Simulation summary

tetragonal Cd3AuBa (I4mm) by DFT-r2SCAN => lowest optical phonon at the zone centre (negative if imaginary) 45.69 cm⁻¹
hexagonal CdRbCl3 (P63/mmc) by DFT-PBEsol (remark: doubtful) => hole mass (harmonic mean over directions) 1.139 m_e
Ti2Al (I4/mmm) by BEEF-vdW => resistivity times mean free path, ρλ (in the basal plane) 11.16 10⁻¹⁶ Ω m², resistivity times mean free path, ρλ (along c) 87.69 10⁻¹⁶ Ω m²
monoclinic CuBa2 (C2/m) by DFT-r2SCAN => calculated band gap 0.00 eV
trigonal Sn3SSe3Te2 (P3m1) by rVV10 (remark: without LO-TO splitting) => highest zone-center phonon 259 cm-1
tetragonal Al2GaP2Sb (I-4m2) by DFT-r2SCAN => electron effective mass 0.35 m_e
SrCa3Sb8 (Cm) by PET-OMat-S (machine-learned potential) => volume 30.0 Å³/atom
tetragonal ZnCeLaCa (I4/mmm) by PBEsol+SOC => density of states within about 0.2 eV of the Fermi level 3.026 states/eV per atom, largest spin moment on one atom 0.711 μB, largest orbital moment on one atom, in size 0.667 μB
monoclinic RhZr2Ge (P21/m) by DFT-PBEsol => formation energy -0.82 eV/atom
AgAlS2 (P3m1), +1.5% biaxial strain in the (11-20) plane by DFT (LDA) => energy relative to the unstrained cell 4.762 meV/atom, mean in-plane stress, positive in tension 2.865 GPa
monoclinic WLuN3 (P21/m) by DD-RSH-CAM => calculated band gap 2.42 eV
LaCuAl2Ga (I4mm) by rMS-RPBEl => formation energy -0.57 eV/atom
orthorhombic SnAg2Se2Te (Cmc21) by PET-OMat-S (machine-learned potential) => bulk modulus 40 GPa
orthorhombic Al2PAsO8 (Cmmm) by DFT-HSE06 => calculated smallest direct gap 3.961 eV
triclinic ordered AgIn0.5Ga0.5Se0.5Te1.5 (P1), at 2 GPa by DFT-HSE06 (remark: without LO-TO splitting) => highest zone-center phonon 235 cm-1
YSi2 (P6/mmm) by DFT-r2SCAN => density of states within about 0.2 eV of the Fermi level 0.573 states/eV per atom, mean Fermi velocity 7.256 10⁵ m/s